DFT results

Formula & Symmetry & Case & Functional & Remark & E$_{form}$ [eV] \\
\hline
Ga$_4$Al$_3$As$_7$ & C2 & point defect v$_{\mathrm{As}}$[0] (site 4 of 4), 56-atom cell, from the pure elements & GGA-PBEsol & - & 3.5 \\
Ga$_8$P$_3$As$_5$ & P2 & point defect v$_{\mathrm{P}}$[0] (site 2 of 2), 32-atom cell, from the pure elements & r2SCAN meta-GGA & - & 3.8 \\
InNiGe & F-43m & point defect Ge$_{\mathrm{In}}$[0], 24-atom cell, from the pure elements & r2SCAN+rVV10 & - & 0.0 \\
Nb2Pd9Bi & P4/mmm & neutral Nb vacancy, 24-atom cell, from the pure elements & PET-MAD-S 1.6 (machine-learned potential) & - & 1.0 \\
SrCu$_4$As$_2$ & P4$_2$/mnm & point defect v$_{\mathrm{Sr}}$[0], 28-atom cell, from the pure elements & GGA-PBEsol & - & 3.3 \\
KLa$_2$TaO$_6$ & R3 & point defect v$_{\mathrm{O}}$[0] (4-fold site), 30-atom cell, from the pure elements & r2SCAN+D3(BJ) & - & 6.6 \\
InGa$_4$BAs$_6$ & P-4m2 & point defect v$_{\mathrm{As}}$[0] (next to 4 Ga), 24-atom cell, from the pure elements & GGA-PBEsol & - & 2.8 \\
FeCoNi$_2$ & P4/mmm & point defect v$_{\mathrm{Co}}$[0], 32-atom cell, from the pure elements & GGA-PBEsol & - & 1.8 \\
Sc$_8$C$_3$NS$_3$ & R-3m & point defect v$_{\mathrm{C}}$[0], 30-atom cell, from the pure elements & GGA-PBEsol & - & 1.7 \\
InGa5PSb5 & P3m1 & neutral Ga vacancy (site 5 of 5), 36-atom cell, from the pure elements & r2SCAN+rVV10 & doubtful: it includes the strain energy of another functional's geometry & 2.3 \\
In3Ga3AlAs7 & P1 & neutral Al-on-Ga antisite (site 2 of 3), 28-atom cell, from the pure elements & DFT-LDA & doubtful: it includes the strain energy of another functional's geometry & -0.3 \\
Hf$_4$InGa & P4/mcc & point defect v$_{\mathrm{In}}$[0], 24-atom cell, from the pure elements & r2SCAN meta-GGA & - & 1.4 \\
RuCuAl$_4$ & I4/mmm & point defect v$_{\mathrm{Al}}$[0], 24-atom cell, from the pure elements & OFR2 & doubtful: it includes the strain energy of another functional's geometry & 1.3 \\
Mo3VTe8 & Imm2 & neutral Mo-on-Te antisite (site 3 of 4), 24-atom cell, from the pure elements & rVV10 & - & 3.8 \\
VNi2Te3 & P21/m & neutral V interstitial, 24-atom cell, from the pure elements & BEEF-vdW & doubtful: it includes the strain energy of another functional's geometry & 0.1 \\
Ag$_5$In$_4$ & P-1 & point defect Ag$_{\mathrm{In}}$[0] (next to 9 Ag and 3 In), 36-atom cell, In-rich & PET-OMAD-S (machine-learned potential) & doubtful & 0.0 \\
Mg$_5$Zn$_3$O$_8$ & P2/m & point defect v$_{\mathrm{Mg}}$[0] (site 2 of 3), 32-atom cell, from the pure elements & GGA-PBEsol & - & 8.2 \\
Zr$_6$GaAl & P-6m2 & point defect Al$_{\mathrm{Ga}}$[0], 48-atom cell, from the pure elements & r2SCAN meta-GGA & - & 0.1 \\
Li4Mg2SiGe & Cmm2 & neutral F interstitial, 32-atom cell, from the pure elements & r2SCAN+D3(BJ)-ATM & - & -3.8 \\
La$_3$Y$_5$S$_8$ & R-3m & point defect v$_{\mathrm{S}}$[0] (next to 2 La and 4 Y), 32-atom cell, from the pure elements & GGA-PBEsol & - & 4.4 \\
InAl$_3$B$_2$P$_6$ & P1 & point defect v$_{\mathrm{B}}$[0] (site 2 of 2), 24-atom cell, from the pure elements & AM05 & doubtful: it includes the strain energy of another functional's geometry & 0.7 \\
Ba2Mg3Ag & R-3m & neutral Ag vacancy, 24-atom cell, from the pure elements & MS2 & doubtful: it includes the strain energy of another functional's geometry & 0.8 \\
MgCdSe$_2$ & P3m1 & point defect v$_{\mathrm{Se}}$[0] (site 6 of 6), 48-atom cell, from the pure elements & GGA-PBEsol & - & 3.9 \\
CuInSn & P4/nmm & point defect Cu$_{\mathrm{In}}$[0], 24-atom cell, from the pure elements & OFR2 & doubtful: it includes the strain energy of another functional's geometry & 0.9 \\